First-principles data

| formula | symmetry | system | method | remark | result |
|---|---|---|---|---|---|
| α-quartz SiO$_{2}$ | - | Se$_\text{O}$ center, q = -1, S = 1/2, approximately C1 symmetry | PBEsol on HSE06 geometries | this charge is never the stable one | combined contribution of all oxygen atoms to the net spin magnetisation 0.32 electrons; combined contribution of all selenium atoms to the net spin magnetisation 0.21 electrons; combined contribution of all silicon atoms to the net spin magnetisation 0.47 electrons |
| monoclinic ZrO$_{2}$ | - | V$_\text{Zr}$–V$_\text{O}$ complex, net charge -3, electron spin 1/2, host O site with 3 bonds to Zr averaging 2.09 Å, symmetry close to C1 | HSE | - | combined contribution of all oxygen atoms to the net spin magnetisation 0.28 electrons; combined contribution of all zirconium atoms to the net spin magnetisation 0.72 electrons |
| rutile TiO$_{2}$ | - | V$_\text{O}$ center, charge state 0, total spin 1, approximate point group C1 | DD-PBE0 on HSE06 geometries | - | combined contribution of all oxygen atoms to the net spin magnetisation 0.07 electrons; combined contribution of all titanium atoms to the net spin magnetisation 1.93 electrons |
| zincite (ZnO) | - | Ru$_\text{Zn}$ center, S = 5/2 center, net charge +1, symmetry ~C3v | DD-PBE0 on HSE06 geometries | - | combined contribution of all oxygen atoms to the net spin magnetisation 1.14 electrons; combined contribution of all ruthenium atoms to the net spin magnetisation 3.77 electrons; combined contribution of all zinc atoms to the net spin magnetisation 0.09 electrons |
| cassiterite (SnO$_{2}$) | - | V$_\text{Sn}$ center, q = -3, S = 1/2, approximately C1 symmetry | PBEsol on HSE06 geometries | - | combined contribution of all oxygen atoms to the net spin magnetisation 1.02 electrons; combined contribution of all tin atoms to the net spin magnetisation -0.02 electrons |
| bixbyite Y$_{2}$O$_{3}$ | - | V$_\text{O}$ center, q = +1, S = 1/2, approximately C1 symmetry | PBEsol on HSE06 geometries | - | combined contribution of all oxygen atoms to the net spin magnetisation 0.28 electrons; combined contribution of all yttrium atoms to the net spin magnetisation 0.72 electrons |
| tetragonal SrTiO$_{3}$ | - | V$_\text{Ti}$ center, q = -1, S = 1/2, approximately C1 symmetry | HSE | this charge is never the stable one; the state is in doubt; some of the distortion may be the host's own | combined contribution of all oxygen atoms to the net spin magnetisation 1.00 electrons; combined contribution of all strontium atoms to the net spin magnetisation 0.00 electrons; combined contribution of all titanium atoms to the net spin magnetisation 0.00 electrons |
| diamond cubic Si | Fd$\bar{3}$m, no. 227 | O$_\text{i}$–V$_\text{Si}$ complex, q = +1, S = 1/2, approximately C_2v symmetry | DD-PBE0 on HSE06 geometries | - | combined contribution of all oxygen atoms to the net spin magnetisation 0.06 electrons; combined contribution of all silicon atoms to the net spin magnetisation 0.94 electrons |
| zircon-type ZrSiO$_{4}$ | - | V$_\text{Zr}$ center, net charge -3, electron spin 1/2, roughly Cs local symmetry | HSE | this charge is never the stable one; the state is in doubt | combined contribution of all oxygen atoms to the net spin magnetisation 1.02 electrons; combined contribution of all silicon atoms to the net spin magnetisation -0.01 electrons; combined contribution of all zirconium atoms to the net spin magnetisation -0.01 electrons |